Computed values

* monoclinic hafnium(IV) oxide, copper–lanthanum complex (Cu_i–La_Hf), charge +1, spin 1/2, about C1 symmetry, nucleus: Cu with 4 O at 1.91 to 1.92 Å and 2 Hf at 2.56 Å, part of the defect and with the most spin: r2SCAN on HSE06 geometries (remark: transition-metal guests' couplings missed their lab check; the orbital term is left out, and may be large) axial hyperfine parameter b of copper-63 (A∥ = a_iso + 2b) -223 MHz
* alpha-cristobalite SiO2 (101) surface carrying 4.9 × 10¹⁴ single silanols/cm², band of the symmetric Si-H stretch of SiH2 bonded to Cl and O (one mode per cell) at the reacting site after the step O-SiMe3* + SiH2Cl2 → O-SiH2Cl* + SiMe3Cl (earlier: SiMe3(NMe2) binds at O-H and loses NMe2 as HNMe2), cell area 1.6 nm²: rev-vdW-DF2 (remark: the product may have lower forms) average length of the stretching bonds 1.483 Å
* monoclinic zirconium(IV) oxide, silicon–chlorine complex (Si_Zr–Cl_O), charge 0, spin 1/2, on the O site with 3 Zr at a mean 2.09 Å, about C1 symmetry, nucleus: Si with 5 O at 1.72 to 1.86 Å and 1 Cl at 2.35 Å, part of the defect, 4.67 Å from the atom with the most spin: r2SCAN on HSE06 geometries (remark: this charge is never the stable one) atomic spin population (Voronoi partitioning) 0.000 electrons
* elementary step HCOOH* → HCO* + OH* over Mo(110) in the presence of 1.7 preadsorbed C6H6 species per nm², surface cell area 1.75 nm²: harmonic transition-state theory on r2SCAN+rVV10//rev-vdW-DF2 (remark: the same calculation in rev-vdW-DF2 missed its lab check on clean surfaces' barriers; any barrier to entering the layer is left out) base-10 logarithm of the reaction probability per incident gas molecule at 300 °C, if not blocked by the layer 0.0
* (0001) face of beta-Si3N4 carrying 6.0 NH2 sites and 6.0 NH sites per nm², band of the symmetric C-H stretch of CH2 bonded to C and Ru (2 modes per cell) at the reacting site after the step Ru(dmbd)(CO)3 → Ru(dmbd)(CO)2* + CO (dmbd = 2,3-dimethylbutadiene), cell area 1.5 nm²: rev-vdW-DF2 (remark: the product may have lower forms) average length of the stretching bonds 1.095 Å
* hydroxylated bixbyite Y2O3(111), with 3.1 bridging OH per nm², O atom (in C5HF6O2; bonded to C, and to Y of the surface; one of 2 alike) of reacted hexafluoroacetylacetone (enol) (split into C5HF6O2 (on Y) and H (on O)), coverage 0.52 per nm²: PBEsol ΔSCF on r2SCAN+rVV10 geometries (remark: its lab check passed, but had no case like this; other products may be lower; less sure, as electrons probably drifted into a level that the hole pulls down) binding energy E_b of the oxygen 1s level with respect to the vacuum level of the surface without adsorbates (calibrated to one measured line) 536.23 eV, oxygen 1s core-electron binding energy shift (ΔCEBE) from the same level in the substrate 3.08 eV
* HfZrO4 (hafnium zirconate) (Pc), lanthanum incorporated on the zirconium sublattice (La_Zr), total magnetic moment 1 μB for q = 0 and 0 μB for q = -1: DD-r2SCAN (remark: the same atoms are lower as another defect; such values missed their lab check) vertical emission energy for radiative electron capture at charge state 0 3.61 eV
* 3C-carborundum, silver incorporated on the silicon sublattice (Ag_Si), 3C polytype, charge +1, spin 1, about C3v symmetry, nucleus: C with 3 Si at 1.85 to 1.88 Å and 1 Ag at 2.13 Å, with the most spin, mean of 3 alike: DD-PBE0 on HSE06 geometries isotropic ¹³C hyperfine coupling constant 17.0 MHz, anisotropic ¹³C HFC A_aniso (A∥ = A_iso + 2A_aniso) 17.8 MHz, atomic spin population (Voronoi partitioning) 0.390 electrons